{"compound": "a-InGaZnO4 (low density, 5.53 g/cc)", "system": "In atom (with a share of the trapped electrons; neighbours O at 2.13, 2.23 and 2.30 Å; nearest metal Zn at 2.82 Å; 4.48 Å from the defect) at interstitial H (charge -1; as a hydroxyl; nearest metals Zn at 2.3 Å, Zn at 2.4 Å, Ga at 3.0 Å, In at 3.0 Å and Zn at 3.0 Å)", "method": "LAK ΔSCF on r²SCAN geometries", "remark": "not checked against measurements; a learned potential made the glass; metals trap two of the electrons, and in HSE06 such forms are almost never as stable as charge +1; includes a lasting rearrangement of the glass; without the cell's charged background, about 0.2 eV higher per unit of positive charge", "core-level In 3d binding-energy shift (relative to its element's mean in the defect-free film) [eV]": -0.41}